Calculated properties

CaGa3AlThN6 (P1, #1) by DFT-PBEsol -> bulk modulus B_0 152 GPa